We ran DFT-PBE on rhombohedral vanadium monoxide [#166] (+1% [0001] uniaxial strain) and found that its net moment is 0.0 μB/atom. We ran DFT (LDA) on CoAuAg2 [Pmm2] (on the lattice of IrAuAg2) and found that its net moment is 0.4 μB/atom. When orthorhombic intermetallic CoPtPdNi [#65] is calculated with DFT-PBE, the net moment is 0.8 μB/atom. When orthorhombic potassium bismuth ruthenium oxide KBiRu<sub>2</sub>O<sub>6</sub> [#44] is calculated with rSCAN, the net moment is 0.4 μB/atom. We ran DFT-r2SCAN on monoclinic lithium manganese fluoride Li<sub>4</sub>MnF<sub>8</sub> [#3] and found that its net moment is 0.2 μB/atom. When monoclinic cesium nickel oxide CsNi<sub>2</sub>O<sub>3</sub> [#12] is calculated with DFT-r2SCAN, the net moment is 0.0 μB/atom. When La2FeNiGa4 [Amm2] (+1.2% biaxial strain in the (001) plane) is calculated with vdW-DF-C09, the net moment is 0.3 μB/atom. We ran DFT-r2SCAN on tetragonal gadolinium vanadium germanide GdV<sub>2</sub>Ge<sub>2</sub> [#139] (using the GdMn<sub>2</sub>Ge<sub>2</sub> cell parameters) and found that its net moment is 1.4 μB/atom. We ran DFT-PBEsol on hexagonal Li<sub>2</sub>Fe<sub>3</sub>TeO<sub>8</sub> [#186] (biaxially strained by +1.5% in the (0001) plane) and found that its net moment is 0.9 μB/atom. We ran DFT-PBEsol on monoclinic intermetallic Pt<sub>7</sub>Ni [#10] (biaxially strained by -1% in the (001) plane) and found that its net moment is 0.2 μB/atom. When rhombohedral Li<sub>3</sub>Fe<sub>3</sub>TeO<sub>8</sub> [#166] (+1.6% [0001] uniaxial strain, lateral dimensions fixed) is calculated with DFT-PBEsol, the net moment is 0.9 μB/atom. When orthorhombic intermetallic RuCoPdNi [#47] is calculated with DFT-PBEsol, the net moment is 1.0 μB/atom.